Calculated properties

According to r2SCAN+rVV10, NbFeTe2 in P3m1 has a formation energy per atom of -0.30 eV per atom.
According to DFT (r2SCAN), CrLiTe2 in I4_1/amd has a net magnetic moment μ of 0.77 μB per atom.
According to DFT (r2SCAN), Bi3Ba2F13 in I4mm has a mass density of 7.12 g cm⁻³, an energy above the convex hull of competing phases of 65 meV/atom and an atomization energy per atom of 4.34 eV per atom.
According to HSEsol, CaSrP2Se6 in R3 has a computed direct band gap of 3.65 eV, a mass density of 3.95 g cm⁻³ and an energy above the convex hull of competing phases of 63 meV/atom.
According to an optimally tuned hybrid with spin-orbit coupling, CuKO in I4/mmm has a computed E_g of 3.66 eV.
At the DFT-PBE level, ZnTa4Te4S4 in F-43m (no spin) shows a volume per atom of 25.1 Å³/atom.
According to DFT (r2SCAN), Al2OsNi in I4/mmm has a G-modulus of 107 GPa and a modulus of elasticity of 275 GPa.
According to DFT (r2SCAN), Al2EuGe2 in P-3m1 has a G-modulus of 43 GPa and a modulus of elasticity of 106 GPa.
At the hybrid DFT (HSE06) level, matlockite-type PbBrF shows a net magnetic moment μ of 0.00 μB per atom.
According to DFT (r2SCAN), FeNa2O3 in C2/m has a net magnetic moment μ of 0.00 μB per atom.
At the DFT (r2SCAN) level, Sc4AsP2 in R-3m shows a net magnetic moment μ of 0.00 μB per atom.
At the DFT (r2SCAN) level, Au2LaLiO5 in P1 shows a net magnetic moment μ of 0.00 μB per atom.